Simulation summary

Q: What does r2SCAN+D4+SOC give for Au4Ag2LiCd2 in Cm (remark: doubtful: it includes the strain energy of another functional's geometry)?
A: The Au₄Ag₂Li₃–Au₄Ag₂Cd₃ mixing energy (C2/m endmembers as reference) is -10.35 meV per atom.

Task: estimate the DFT-r2SCAN result for a Si dopant on a Cu site (Si_{Cu}) in L10 AuCu in P4/mmm (1/16 substitution).
Answer: substitution energy 0.59 eV

Q: What does rev-vdW-DF2 give for the (010) surface of YIrGe in Pnma (6.4 Å film) (remark: doubtful: it includes the strain energy of another functional's geometry)?
A: The specific surface energy is 1.71 J/m².

Q: What does DFT-r2SCAN give for CaIn₂Te₂S₂ in C2?
A: The electron effective mass m* is 0.43 m_0.

Task: estimate the DFT-r2SCAN result for a Sc₂Au₃Ag(110) slab in P4mm (7.4 Å thick film).
Answer: mean nearest-neighbor separation 2.824 Å, film thickness measured between the outermost atomic centers 5.089 Å and minimum nearest-neighbour distance 2.796 Å

Task: estimate the MACE-MPA-0 (machine-learned potential) result for a vanadium dopant on a Nb site in a sheet of NbS₂ (1/12 substitution).
Answer: substitution energy 0.57 eV

Q: What does DFT-r2SCAN give for Ag₂HgSiSe₂Te₂ in Aem2?
A: The median optical transition energy is 3.692 eV.

Task: estimate the DFT-r2SCAN result for a CaMnRuSi₂(100) slab in I-4m2 (4.0 Å thick film).
Answer: vacuum work function 3.48 eV